DFT results

We ran PBE on orthorhombic ordered LiGa$_{0.5}$In$_{0.5}$O$_{2}$ (space group C222$_{1}$) and found that its electron effective mass is 0.38 electron masses.
We ran PBE+D3(BJ) on a free-standing 2D crystal of monoclinic SnZrS$_{4}$ (space group P2/m) (layer count 2) (remark: doubtful: the gap is so narrow that the bands may be inverted) and found that its electron effective mass is 0.36 electron masses.
When monoclinic BiScSb$_{2}$Te$_{6}$ (space group Cm) is calculated with rVV10, the electron effective mass is 0.35 electron masses.
When orthorhombic ordered Zn$_{0.25}$Cd$_{0.75}$S$_{0.75}$Se$_{0.25}$ (space group Amm2) is calculated with RPBE, the electron effective mass is 0.12 electron masses.
We ran r2SCAN on a free-standing 2D crystal of ordered Sn$_{0.25}$Ge$_{0.75}$O and found that its electron effective mass is 0.72 electron masses.
When triclinic ordered Sn$_{0.25}$Si$_{0.25}$Ge$_{0.5}$O$_{2}$ (space group P$\bar{1}$) is calculated with PBE, the electron effective mass is 0.19 electron masses.
We ran vdW-DF-C09 on rhombohedral GeBi$_{2}$Se$_{2}$Te$_{2}$ (space group R3m) and found that its electron effective mass is 0.14 electron masses.
When monoclinic ordered In$_{0.4}$Ga$_{0.6}$As (space group Cm) is calculated with r2SCAN, the electron effective mass is 0.03 electron masses.